Computed values

compound  symmetry  case  theory  remark  calculated bandgap [eV]
YMnAl3  Pm-3m  -  hybrid DFT (HSE06)  -  0.00
Al3GaAs2Sb2  Pm, No. 6  -  HSE06@PBE  -  1.37
ZrTiSe4  P2/m  -  HSE12  -  0.66
Ir2WTi3  -  (110) slab, ~9 Å thick ({110} of the parent cubic lattice), outermost Ir replaced by Ni  hybrid DFT (HSE06)  -  0.00
Ga3Ni2RhZr3  P-62m, No. 189  (10-10)-oriented surface, t_film = 6.0 Å  DFT (PBEsol)  -  0.00
ZnCa4O5  I4, No. 79  -  DFT (r2SCAN)  -  3.88
Ca4Mg  I4/m  (001) surface, 10.0 Å film  r2SCAN+rVV10  -  0.00
In4ScN5  I4/m, No. 87  (1 0 0)-oriented surface, t_film = 7.3 Å  hybrid DFT (HSE06)  doubtful: the cells may differ in a second way, such as a distortion that only some of them made, so their differences needn't come from the stated change  0.60
ZnHg3CdSe5  Imm2, No. 44  (1 0 0)-oriented surface, t_film = 8.5 Å  r2SCAN+D4  -  1.07
FeNaO6I  P312, No. 149  (11-20)-oriented surface, t_film = 10.0 Å  DFT (r2SCAN)  doubtful: the gap is so narrow that the bands may be crossed or inverted  0.07
ZnBe3TeS3  R3m, No. 160  -  hybrid DFT (HSE06)  -  2.44
V5Si  Cmmm, No. 65  (1 0 0)-oriented surface, t_film = 8.1 Å  optB88-vdW  -  0.00